DFT results

- Y2Sc2Se3S [Pm], -2% biaxial strain parallel to (001): PBEsol atomic volume 20.3 Å^3/atom
- Ta7NbPt2 [Amm2]: r2SCAN atomic volume 17.4 Å^3/atom
- hafnium indium carbide MAX phase, at 8 GPa: LDA atomic volume 16.0 Å^3/atom
- Sn5Pb4Si [R3m]: PBEsol atomic volume 35.6 Å^3/atom